| Crystal | Symmetry | Case | Method | Remark | Lowest zone-centre optic mode frequency (negative when imaginary) [1/cm] |
|---|---|---|---|---|---|
| RhMoTa2 | #123 | - | DFT-PBEsol | doubtful: differences from other cells or methods may come from unequal k-meshes, smearings or other settings | 101.7 |
| ZnPt2Au | #119 | - | DFT (r2SCAN) | - | 86.41 |
| Ti5WCu2 | I4/mmm | - | PET-OMat-S (machine-learned potential) | - | 63.69 |
| Hf4N | #221 | under uniaxial strain of -2.25% in the [001] direction | DFT-PBEsol | - | 117.9 |